Computed values

| formula | symmetry | method | result |
|---|---|---|---|
| ordered CuAl0.5Ga0.5O2 | P-3m1 | GGA-PBEsol | stiffness matrix element C33 538.9 GPa; stiffness matrix element C44 33.50 GPa; Poisson's ratio (Hill) 0.321; longitudinal sound velocity v_l (polycrystalline) 6.845 km/s; polycrystalline shear wave velocity 3.513 km/s; Debye temperature Θ_D from the average sound velocity 536.1 K |
| Ta6AlSiC4 | P-6m2 | PET-OMat-S (machine-learned potential) | enthalpy of formation -0.59 eV/atom |